DFT results

Within DFT-PBEsol, the La_Y defect (8-fold site) in Y₅Ge₃ (P6₃/mcm, No. 193) (on 1 of 20 sublattice sites) is found to have a ΔE_sub of 0.52 eV.
Within vdW-DF3-opt1, the Au_Cu defect in Ir₄Cu (I4/m, No. 87) (on 1 of 8 sublattice sites) is found to have a DOS within ~0.4 eV of EF of 0.962 states/eV per atom.